Mg2Cd2Se3Te [P3m1, #156] / GGA-PBEsol / optical transition energy (median) 4.951 eV
Nb3Ba4LiO12 [Im-3m, #229] / GGA-PBEsol / optical transition energy (median) 7.352 eV / ν_H 0.239 / v_L (polycrystal) 6.241 km/s / isotropic aggregate V_S 3.653 km/s / Debye temperature Θ_D from the average sound velocity 505.1 K
BiScO4 [Cmmm, #65], biaxial ε_∥ = +0.5%, (010) plane / r2SCAN meta-GGA / optical transition energy (median) 6.435 eV / strain energy per atom 0.788 meV/atom / half-trace of the in-plane stress tensor (compression negative) 2.279 GPa
Mg3BN3 [P4/mmm], +1% biaxial strain in the (001) plane / TASK / optical transition energy (median) 9.186 eV
CaSn2S3 [P-3m1], at 4.5 GPa / r2SCAN meta-GGA / optical transition energy (median) 3.570 eV
α-PbO2-type tin dioxide, uniaxial strain ∥ [001]: -1.2% / GGA-PBEsol / optical transition energy (median) 8.265 eV / strain energy per atom 1.241 meV/atom / σ_uniaxial (tensile > 0) -2.604 GPa
cinnabar-type mercury selenide [P3221, #154] / r2SCAN+D3(BJ) / optical transition energy (median) 3.759 eV
β-tin monosulfide, uniaxial strain ∥ [010]: +1.6% / SCAN / optical transition energy (median) 2.831 eV
cesium hexafluororhenate(IV) (Cs2ReF6) [P-3m1, #164] / GGA-PBEsol / optical transition energy (median) 11.96 eV
Ga5H9 [I4mm, #107], P = 0.5 GPa / TASK / optical transition energy (median) 6.782 eV
GaAl3NPAs2 [Cm, #8] / LAK / optical transition energy (median) 5.421 eV
HgPb2O2Cl2 [C2/m, #12], biaxial ε_∥ = +1.2%, (010) plane / r2SCAN+rVV10 / optical transition energy (median) 6.622 eV / strain energy per atom 0.772 meV/atom / half-trace of the in-plane stress tensor (compression negative) 0.612 GPa
Tl2PtF6 [P-3m1, #164], uniaxial strain ∥ [1-100]: +3% / N12 / optical transition energy (median) 6.586 eV
zirconium disulfide (ZrS2) [P63/mmc, #194] / r2SCAN+D3(BJ) / optical transition energy (median) 4.942 eV
Zn2PbSrO2S2 [P3m1, #156], uniaxial strain ∥ [11-20]: +1.2% / r2SCAN+rVV10 / optical transition energy (median) 6.219 eV / strain energy per atom 0.713 meV/atom / σ_uniaxial (tensile > 0) 1.016 GPa
InSeO3H [P-1, #2] / r2SCAN meta-GGA / optical transition energy (median) 7.637 eV
sodium hexafluorotantalate (NaTaF6) [R-3m, #166] / GGA-PBEsol / optical transition energy (median) 11.55 eV
Pb3MgSe3Te [Pmm2, #25] / DFT-LDA / optical transition energy (median) 2.364 eV
AlLaSiO5 [C2/c, #15] / TASK / optical transition energy (median) 13.36 eV
AgScLu2O6 [P-1, #2] / GGA-PBEsol / optical transition energy (median) 5.319 eV
TlLi2Cl5 [I4mm, #107] / GGA-PBEsol / optical transition energy (median) 8.024 eV
ilmenite-type zinc metagermanate [R-3, #148], biaxial ε_∥ = -2.25%, (11-20) plane / r2SCAN meta-GGA / optical transition energy (median) 10.98 eV / strain energy per atom 11.76 meV/atom / half-trace of the in-plane stress tensor (compression negative) -8.410 GPa
GeCl3 [R-3, #148], P = 1 GPa / r2SCAN+D3(BJ) / optical transition energy (median) 9.148 eV
CsRbLa2O4 [P-6m2], -3% uniaxial strain along [1-100], other dimensions held / GGA-PBEsol / optical transition energy (median) 8.466 eV / strain energy per atom 9.228 meV/atom / σ_uniaxial (tensile > 0) -4.853 GPa